Q: What does r²SCAN+rVV10 give for VPS4 (space group C2/m)?
A: The hole mass (along b) is 0.077 m_e, the hole mass (at 10° from c) is 0.72 m_e and the hole mass (at 10° from the normal to the bc plane) is 5.2 m_e.

Q: What does DFT-r2SCAN give for HfFe5B2 (space group Immm)?
A: The magnetisation is 1.43 T and the spin polarisation at Fermi level is 9 %.

Q: What does DFT-r2SCAN give for Sc2ZrNi2 (space group P4/mbm)?
A: The volume is 18 Å³/atom.

Q: What does DFT-r2SCAN give for ZrTa3C4 (space group Pm-3m)?
A: The interband ε2 (3 eV) is 5.9 and the interband ε2 (5 eV) is 14.

Task: estimate the r²SCAN + SOC result for Cs2IBr7 (space group I4/mmm).
Answer: valence spin splitting 0.00 meV, valence spin splitting coefficient α 0.00 eV Å, conduction spin splitting 0.00 meV and conduction spin splitting coefficient α 0.00 eV Å

Task: estimate the r²SCAN+rVV10 shifted to the HSE06 gap result for Ga2Sn2Se5 (space group Pna21).
Answer: refractive index at long wavelengths 3.03, electronic permittivity 9.16, refractive index at 589 nm 3.77, birefringence at long wavelengths 0.198, birefringence at 589 nm 0.792 and onset of direct absorption at 1 per μm 2.01 eV

Task: estimate the DFT-r2SCAN result for Ag3GeI2F6 (space group C2/m).
Answer: electrons per atom (filled shells, I 5p) 5.1, band centre from the Fermi level (filled shells, I 5p) -2.17 eV, electrons per atom (filled shells, F 2p) 5.6 and band centre from the Fermi level (filled shells, F 2p) -3.90 eV

Q: What does DFT-r2SCAN give for SrPdAgZn (space group R3m)?
A: The quadrupole coupling size (Pd) is 105 MHz, the highest NQR line (Pd) is 31.4 MHz, the field gradient Vzz (Ag) is 10.4 ×10²¹ V/m², the field gradient's asymmetry (Ag) is 0.00, the field gradient Vzz (Zn) is 7.03 ×10²¹ V/m² and the field gradient's asymmetry (Zn) is 0.00.

Q: What does DFT-r2SCAN give for Ta2NbGa (space group P4/mmm)?
A: The mean Bader charge (Ta) is 0.31 e, the mean Bader charge (Nb) is 0.17 e and the mean Bader charge (Ga) is -0.78 e.

Q: What does r²SCAN+U give for Rb2NaUCl8 (space group P2/m)?
A: The volume is 37 Å³/atom.

Task: estimate the DFT-HSE06 result for Rb3IrF7 (space group Cm).
Answer: calculated band gap 2.3 eV

Q: What does DFT-r2SCAN give for Sc2MnSnC (space group P4/mmm)?
A: The wavelength (dip in reflectance) is 600 nm and the reflectance (dip in reflectance) is 42 %.

Task: estimate the r²SCAN+U result for Mg2VWO6 (space group P1).
Answer: site moments (V) 1.54 μB and site moments (W) 0.44 μB

Q: What does DFT-r2SCAN give for Cr2FeGe (space group Ama2)?
A: The mean Bader charge (Cr) is 0.45 e, the mean Bader charge (Fe) is 0.02 e and the mean Bader charge (Ge) is -0.92 e.

Q: What does DFT-r2SCAN give for SrCa6 (space group R-3)?
A: The density is 1.74 g/cm³.

Q: What does DFT-r2SCAN give for Sc2CuGa2 (space group C2/m)?
A: The width of hyperbolic range is 0.00 eV and the mean interband ε2 from 800 to 2500 nm is 39.